Computed values

According to GFN1-xTB (tight binding), Mo4SeS7 (No. 8) (+1.5% biaxial strain parallel to (001)) (remark: doubtful: it relaxed to a cell whose proportions differ from the given one's by over 8%) has a CBM effective mass of 0.81 m₀.
According to DFT-LDA, Cd5SeTe4 (No. 82) (+4.5% strain applied along the [110] axis) has a CBM effective mass of 0.04 m₀.
At the GGA-PBEsol level, InGa3Al2As6 (indium gallium aluminum arsenide) (No. 8) shows a CBM effective mass of 0.05 m₀.
According to PBE+D3(BJ), CaMgCl4 (calcium magnesium chloride) (No. 12) (C2/m-ordered, unlike-pair fraction 50%) has a CBM effective mass of 0.68 m₀.
At the TPSS level, HfSiO4 (No. 44) shows a CBM effective mass of 0.66 m₀.
At the r2SCAN meta-GGA level, Y2ScAlO6 (P4/mmm) shows a CBM effective mass of 0.51 m₀.
At the revTPSS level, AuBiCl4 (gold bismuth chloride) (No. 65) shows a CBM effective mass of 0.45 m₀.
According to revPBE, KLaHfO4 (potassium lanthanum hafnium oxide) (No. 129) has a CBM effective mass of 1.34 m₀.
According to GGA-PBE, LiBiTi2O6 (lithium bismuth titanium oxide) (No. 146) (+1.5% biaxial strain parallel to (0001)) has a CBM effective mass of 0.87 m₀.
According to GGA-PBE, SnCSi2O8 (No. 5) ((010)-plane biaxial strain: +3%, cell clamped out of plane) has a CBM effective mass of 0.73 m₀.
According to r2SCAN+rVV10, WMoTe4 (tungsten molybdenum telluride) (No. 187) (under 4.5 GPa) has a CBM effective mass of 0.40 m₀.
According to PBE+D3(BJ), SnSSe (No. 156) ((0001)-plane biaxial strain: +1.6%, cell clamped out of plane) has a CBM effective mass of 0.33 m₀.
According to GGA-PBEsol, AlTaO4 (aluminum tantalum oxide) (No. 12) has a CBM effective mass of 1.20 m₀.
According to DFT-LDA, Hf3SnO8 (hafnium tin oxide) (No. 215) (under 10 GPa) has a CBM effective mass of 0.99 m₀.
According to r2SCAN+SOC, Sr3Zr2TiO9 (strontium zirconium titanium oxide) (No. 65) has a CBM effective mass of 0.73 m₀.
At the PBE+D3(BJ) level, Li2Be2AsSb (No. 187) shows a CBM effective mass of 0.19 m₀.